Simulation summary

## monoclinic HfN3O2PSi (No. 14)
HSE06 hybrid DFT results
computed minimum direct energy gap: 4.55 eV

## LiAg2SbS4 (I-4)
r2SCAN+rVV10 results
E_form: -0.43 eV/atom

## rhombohedral Au2C3Ta6 (0001) (No. 166)
r2SCAN meta-GGA results
remark: on (0001), next to Au
r2SCAN activation energy for dissociation of adsorbed H2O: 1.39 eV
dissociative adsorption barrier of gas-phase H2O (r2SCAN): 1.09 eV
r2SCAN energy of H2O fragments coadsorbed on neighboring sites: 0.52 eV
ETS for H2O dissociation in r2SCAN: 1.09 eV

## tetragonal NO4Ti4 (No. 87)
r2SCAN meta-GGA results
E_form: -2.76 eV/atom

## triclinic FMoO27S4Te7 (No. 1)
r2SCAN+rVV10 results
remark: the magnetic order is undecided
magnetic moment per atom: 0.07 μB per atom

## tetragonal BaCs2Ga4O32Sb8Zn4 (No. 81)
DFT (PBEsol) results
magnetic moment per atom: 0.00 μB per atom

## Sr23HgZr4O32 (Amm2)
PBE0 results
cell volume per atom: 17.4 Å³/atom

## Co4GeP3 (P21/m)
r2SCAN meta-GGA results
remark: the magnetic order is undecided
max. atomic moment: 0.18 μ_B
absolute value of the spin polarization at EF: 46 %
energy by which FM order is favored over the best competing order: 1 meV per magnetic atom

## monoclinic BeIn2O6Si (No. 5), neutral Va_O, O-rich
r2SCAN meta-GGA results
E_form: 4.37 eV

## monoclinic RaSe5Sn2 (No. 14)
r2SCAN+rVV10 results
magnetic moment per atom: 0.00 μB per atom

## rhombohedral Co2Sn3Te3 (01-12) (No. 155)
r2SCAN meta-GGA results
adsorption energy of the undissociated H2 molecule with the r²SCAN meta-GGA: -0.17 eV

## tetragonal AlBiTa6 (No. 99)
DFT (PBEsol) results
computed bandgap energy: 0.00 eV